alpha-molybdenum disilicide (I4/mmm), cell and coordinates from the r²SCAN meta-GGA by r2SCAN + Boltzmann transport with a constant relaxation time (remark: this method missed its lab check on Hall coefficients for a constant mean free path) -> ordinary weak-field Hall coefficient at 295 K (negative if electron-like) (field along a) -7.88 ×10⁻¹⁰ m³/C, ordinary weak-field Hall coefficient at 295 K (negative if electron-like) (field along c) 54.7 ×10⁻¹⁰ m³/C, ordinary weak-field Hall coefficient at 295 K (negative if electron-like) (averaged over directions) 13.0 ×10⁻¹⁰ m³/C
CsRu2As2 (I4/mmm), r2SCAN structure by r2SCAN + Boltzmann transport with a constant mean free path (remark: this method missed its lab check; so anisotropic that a polycrystal's value can lie far from the mean) -> ordinary weak-field Hall coefficient at 295 K (negative if electron-like) (field along a) 3.96 ×10⁻¹⁰ m³/C, ordinary weak-field Hall coefficient at 295 K (negative if electron-like) (field along c) 4.93 ×10⁻¹⁰ m³/C, ordinary weak-field Hall coefficient at 295 K (negative if electron-like) (averaged over directions) 4.29 ×10⁻¹⁰ m³/C
BNb₅Si₃ (P6₃/mcm), cell and coordinates from the r²SCAN meta-GGA by r2SCAN + Boltzmann transport with a constant relaxation time (remark: this method missed its lab check on Hall coefficients for a constant mean free path; the mean Hall coefficient's sign depends on the scattering that is assumed) -> ordinary weak-field Hall coefficient at 295 K (negative if electron-like) (field along a) -5.53 ×10⁻¹⁰ m³/C, ordinary weak-field Hall coefficient at 295 K (negative if electron-like) (field along c) 1.78 ×10⁻¹⁰ m³/C, ordinary weak-field Hall coefficient at 295 K (negative if electron-like) (averaged over directions) -3.09 ×10⁻¹⁰ m³/C
half-Heusler MgPdSb by PBEsol + Boltzmann transport with electron-phonon scattering (remark: the same calculation in r2SCAN missed its lab check on Hall coefficients for a constant mean free path) -> ordinary weak-field Hall coefficient at 295 K (negative if electron-like) 1.84 ×10⁻¹⁰ m³/C, phonon-limited Hall mobility at 295 K 19 cm²/(V s)
alpha′-Ag₃In (Pm3̄m), cell and coordinates from the r²SCAN meta-GGA by LAK + Boltzmann transport with a constant mean free path (remark: the same calculation in r2SCAN missed its lab check) -> ordinary weak-field Hall coefficient at 295 K (negative if electron-like) -0.053 ×10⁻¹⁰ m³/C
Al₆Ru (Cmcm), r²SCAN geometry, b < a < c setting by PBEsol + Boltzmann transport with a constant relaxation time (remark: the same calculation in r2SCAN missed its lab check on Hall coefficients for a constant mean free path; a component's sign depends on the scattering that is assumed; so anisotropic that a polycrystal's value can lie far from the mean) -> ordinary weak-field Hall coefficient at 295 K (negative if electron-like) (field along a) 0.331 ×10⁻¹⁰ m³/C, ordinary weak-field Hall coefficient at 295 K (negative if electron-like) (field along b) 9.82 ×10⁻¹⁰ m³/C, ordinary weak-field Hall coefficient at 295 K (negative if electron-like) (field along c) 18.9 ×10⁻¹⁰ m³/C, ordinary weak-field Hall coefficient at 295 K (negative if electron-like) (averaged over directions) 9.68 ×10⁻¹⁰ m³/C
InPdY (P6̄2m), cell and coordinates from the r²SCAN meta-GGA by LAK + Boltzmann transport with a constant relaxation time (remark: the same calculation in r2SCAN missed its lab check on Hall coefficients for a constant mean free path; may not be converged; so anisotropic that a polycrystal's value can lie far from the mean) -> ordinary weak-field Hall coefficient at 295 K (negative if electron-like) (field along a) 1.57 ×10⁻¹⁰ m³/C, ordinary weak-field Hall coefficient at 295 K (negative if electron-like) (field along c) 14.9 ×10⁻¹⁰ m³/C, ordinary weak-field Hall coefficient at 295 K (negative if electron-like) (averaged over directions) 6.03 ×10⁻¹⁰ m³/C
pentavanadium trisilicide (I4/mcm), cell and coordinates from the r²SCAN meta-GGA by r2SCAN + Boltzmann transport with a constant mean free path (remark: this method missed its lab check; the mean Hall coefficient's sign depends on the scattering that is assumed; the bands' parts of the mean Hall coefficient nearly cancel, so unequal scattering could change even its sign) -> ordinary weak-field Hall coefficient at 295 K (negative if electron-like) (field along a) 1.07 ×10⁻¹⁰ m³/C, ordinary weak-field Hall coefficient at 295 K (negative if electron-like) (field along c) 3.91 ×10⁻¹⁰ m³/C, ordinary weak-field Hall coefficient at 295 K (negative if electron-like) (averaged over directions) 2.01 ×10⁻¹⁰ m³/C
LaZn4 (Cmcm), r2SCAN structure, axes c < a < b by PBEsol + Boltzmann transport with a constant relaxation time (remark: the same calculation in r2SCAN missed its lab check on Hall coefficients for a constant mean free path) -> ordinary weak-field Hall coefficient at 295 K (negative if electron-like) (field along a) 3.23 ×10⁻¹⁰ m³/C, ordinary weak-field Hall coefficient at 295 K (negative if electron-like) (field along b) -2.19 ×10⁻¹⁰ m³/C, ordinary weak-field Hall coefficient at 295 K (negative if electron-like) (field along c) -3.30 ×10⁻¹⁰ m³/C, ordinary weak-field Hall coefficient at 295 K (negative if electron-like) (averaged over directions) -0.754 ×10⁻¹⁰ m³/C
LuAu4 (I4/m), r2SCAN structure by PBEsol + Boltzmann transport with a constant relaxation time (remark: the same calculation in r2SCAN missed its lab check on Hall coefficients for a constant mean free path) -> ordinary weak-field Hall coefficient at 295 K (negative if electron-like) (field along a) 1.60 ×10⁻¹⁰ m³/C, ordinary weak-field Hall coefficient at 295 K (negative if electron-like) (field along c) -0.984 ×10⁻¹⁰ m³/C, ordinary weak-field Hall coefficient at 295 K (negative if electron-like) (averaged over directions) 0.742 ×10⁻¹⁰ m³/C
B₂IrV₂ (Pnnm), r2SCAN cell and atomic positions, with b > a > c by HSE06 + Boltzmann transport with a constant mean free path (remark: the same calculation in r2SCAN missed its lab check; a component's sign depends on the scattering that is assumed; so anisotropic that a polycrystal's value can lie far from the mean) -> ordinary weak-field Hall coefficient at 295 K (negative if electron-like) (field along a) -1.98 ×10⁻¹⁰ m³/C, ordinary weak-field Hall coefficient at 295 K (negative if electron-like) (field along b) -0.511 ×10⁻¹⁰ m³/C, ordinary weak-field Hall coefficient at 295 K (negative if electron-like) (field along c) -0.006 ×10⁻¹⁰ m³/C, ordinary weak-field Hall coefficient at 295 K (negative if electron-like) (averaged over directions) -0.833 ×10⁻¹⁰ m³/C
CaRh₂Si₂ (I4/mmm), cell and coordinates from the r²SCAN meta-GGA by r2SCAN + Boltzmann transport with a constant mean free path (remark: this method missed its lab check; the mean Hall coefficient's sign depends on the scattering that is assumed; the bands' parts of the mean Hall coefficient nearly cancel, so unequal scattering could change even its sign) -> ordinary weak-field Hall coefficient at 295 K (negative if electron-like) (field along a) 2.06 ×10⁻¹⁰ m³/C, ordinary weak-field Hall coefficient at 295 K (negative if electron-like) (field along c) -4.18 ×10⁻¹⁰ m³/C, ordinary weak-field Hall coefficient at 295 K (negative if electron-like) (averaged over directions) -0.020 ×10⁻¹⁰ m³/C
In₃Zr (I4/mmm), cell and coordinates from the r²SCAN meta-GGA by r2SCAN + Boltzmann transport with a constant relaxation time (remark: this method missed its lab check on Hall coefficients for a constant mean free path; so anisotropic that a polycrystal's value can lie far from the mean) -> ordinary weak-field Hall coefficient at 295 K (negative if electron-like) (field along a) -6.51 ×10⁻¹⁰ m³/C, ordinary weak-field Hall coefficient at 295 K (negative if electron-like) (field along c) -3.68 ×10⁻¹⁰ m³/C, ordinary weak-field Hall coefficient at 295 K (negative if electron-like) (averaged over directions) -5.57 ×10⁻¹⁰ m³/C
L12 AuCu₃, cell and coordinates from the r²SCAN meta-GGA by LAK + Boltzmann transport with a constant mean free path (remark: the same calculation in r2SCAN missed its lab check; the mean Hall coefficient's sign depends on the scattering that is assumed) -> ordinary weak-field Hall coefficient at 295 K (negative if electron-like) -0.057 ×10⁻¹⁰ m³/C
Heusler Au₂InY, cell and coordinates from the r²SCAN meta-GGA by r2SCAN + Boltzmann transport with a constant mean free path (remark: this method missed its lab check; the mean Hall coefficient's sign depends on the scattering that is assumed) -> ordinary weak-field Hall coefficient at 295 K (negative if electron-like) 1.47 ×10⁻¹⁰ m³/C
NaCl-type zirconium monoarsenide, cell and coordinates from the r²SCAN meta-GGA by r2SCAN + SOC + Boltzmann transport with a constant mean free path (remark: the same calculation in r2SCAN missed its lab check; the lattice has imaginary phonons at 295 K in one or more functionals) -> ordinary weak-field Hall coefficient at 295 K (negative if electron-like) -1.96 ×10⁻¹⁰ m³/C
NiAsSe (P213), r2SCAN structure by HSE06 + Boltzmann transport with a constant mean free path (remark: the same calculation in r2SCAN missed its lab check; the mean Hall coefficient's sign depends on the scattering that is assumed) -> ordinary weak-field Hall coefficient at 295 K (negative if electron-like) 1.18 ×10⁻¹⁰ m³/C
Ge₃La₂Li₂ (Cmcm), after r2SCAN structural relaxation, unit cell with a < c < b by HSE06 + Boltzmann transport with a constant mean free path (remark: the same calculation in r2SCAN missed its lab check; a component's sign depends on the scattering that is assumed; so anisotropic that a polycrystal's value can lie far from the mean) -> ordinary weak-field Hall coefficient at 295 K (negative if electron-like) (field along a) -18.4 ×10⁻¹⁰ m³/C, ordinary weak-field Hall coefficient at 295 K (negative if electron-like) (field along b) 6.54 ×10⁻¹⁰ m³/C, ordinary weak-field Hall coefficient at 295 K (negative if electron-like) (field along c) 30.3 ×10⁻¹⁰ m³/C, ordinary weak-field Hall coefficient at 295 K (negative if electron-like) (averaged over directions) 6.15 ×10⁻¹⁰ m³/C
Cu3Au-type Pt₃Sc by RPBE + Boltzmann transport with electron-phonon scattering (remark: the same calculation in r2SCAN missed its lab check on Hall coefficients for a constant mean free path) -> ordinary weak-field Hall coefficient at 295 K (negative if electron-like) 2.52 ×10⁻¹⁰ m³/C, phonon-limited Hall mobility at 295 K 14 cm²/(V s)
Ti3Pt5 (Ibam), r2SCAN structure, axes a < c < b by HSE06 + Boltzmann transport with a constant relaxation time (remark: the same calculation in r2SCAN missed its lab check on Hall coefficients for a constant mean free path) -> ordinary weak-field Hall coefficient at 295 K (negative if electron-like) (field along a) 1.65 ×10⁻¹⁰ m³/C, ordinary weak-field Hall coefficient at 295 K (negative if electron-like) (field along b) 1.72 ×10⁻¹⁰ m³/C, ordinary weak-field Hall coefficient at 295 K (negative if electron-like) (field along c) 5.49 ×10⁻¹⁰ m³/C, ordinary weak-field Hall coefficient at 295 K (negative if electron-like) (averaged over directions) 2.95 ×10⁻¹⁰ m³/C
GeLuPd₂ (Pnma), r2SCAN-optimized geometry, lattice parameters a > b > c by HSE06 + Boltzmann transport with a constant relaxation time (remark: the same calculation in r2SCAN missed its lab check on Hall coefficients for a constant mean free path) -> ordinary weak-field Hall coefficient at 295 K (negative if electron-like) (field along a) -12.7 ×10⁻¹⁰ m³/C, ordinary weak-field Hall coefficient at 295 K (negative if electron-like) (field along b) -6.66 ×10⁻¹⁰ m³/C, ordinary weak-field Hall coefficient at 295 K (negative if electron-like) (field along c) -9.75 ×10⁻¹⁰ m³/C, ordinary weak-field Hall coefficient at 295 K (negative if electron-like) (averaged over directions) -9.71 ×10⁻¹⁰ m³/C
pyrite-type RhSe2 (Pa-3), r2SCAN structure by r2SCAN + SOC + Boltzmann transport with a constant mean free path (remark: the same calculation in r2SCAN missed its lab check) -> ordinary weak-field Hall coefficient at 295 K (negative if electron-like) -2.24 ×10⁻¹⁰ m³/C
BaPd (Cmcm), r2SCAN structure, axes a < c < b by r2SCAN + Boltzmann transport with a constant relaxation time (remark: this method missed its lab check on Hall coefficients for a constant mean free path; the mean Hall coefficient's sign depends on the scattering that is assumed; so anisotropic that a polycrystal's value can lie far from the mean) -> ordinary weak-field Hall coefficient at 295 K (negative if electron-like) (field along a) 41.1 ×10⁻¹⁰ m³/C, ordinary weak-field Hall coefficient at 295 K (negative if electron-like) (field along b) 39.0 ×10⁻¹⁰ m³/C, ordinary weak-field Hall coefficient at 295 K (negative if electron-like) (field along c) -46.5 ×10⁻¹⁰ m³/C, ordinary weak-field Hall coefficient at 295 K (negative if electron-like) (averaged over directions) 11.2 ×10⁻¹⁰ m³/C
Ge₄La₃Pd₄ (Immm), r2SCAN-optimized geometry with lattice parameters a < b < c by r2SCAN + Boltzmann transport with a constant mean free path (remark: this method missed its lab check; so anisotropic that a polycrystal's value can lie far from the mean) -> ordinary weak-field Hall coefficient at 295 K (negative if electron-like) (field along a) 3.55 ×10⁻¹⁰ m³/C, ordinary weak-field Hall coefficient at 295 K (negative if electron-like) (field along b) 3.13 ×10⁻¹⁰ m³/C, ordinary weak-field Hall coefficient at 295 K (negative if electron-like) (field along c) -0.509 ×10⁻¹⁰ m³/C, ordinary weak-field Hall coefficient at 295 K (negative if electron-like) (averaged over directions) 2.06 ×10⁻¹⁰ m³/C